Calculated properties

compound & space group & system & method & remark & total magnetization of the cell [Bohr magnetons] & maximum local spin moment [Bohr magnetons] \\
\hline
SiN2 & Pa-3 & Cd substituting for Si, 1 in 16 & PBEsol & - & 1.938 & 0.235 \\
beta-HgB4O7 & - & neutral O vacancy (site 1 of 4), cell size N_atoms = 48 & r²SCAN+rVV10 & doubtful & 0.312 & 0.392 \\
CdAuRbS2 & Pcca, orthorhombic & neutral Au-on-Cd antisite, cell size N_atoms = 40 & PBEsol & doubtful: the moment doesn't fit the electron count, so bands are partly filled on this k-mesh & 0.752 & 0.159 \\
MgHgZnS3 & P3m1 & In substituting for Hg (site 2 of 2), 1 in 8 & LDA & doubtful: the moment doesn't fit the electron count, so bands are partly filled on this k-mesh & 0.550 & 0.031 \\
Hf4SSe7 & Pm & Nb substituting for Hf (site 3 of 4), 1 in 8 & rVV10 & doubtful & 1 & 0.588 \\
AlGaInN3 & Cc, monoclinic & N-site Si (next to 1 Al, 2 Ga and 1 In), Si doping level: 16.7% & r2SCAN & doubtful: the moment doesn't fit the electron count, so bands are partly filled on this k-mesh & 0.648 & 0.179 \\
TiZrMgO5 & Cmc21, orthorhombic & Ti-site Sb, site fraction 1/6 & BEEF-vdW & - & 0.999 & 0.233 \\
ZrSSe & P63mc, hexagonal & S-site Cl, site fraction 1/8 & DD-RSH-CAM & doubtful & 0.500 & 0.073 \\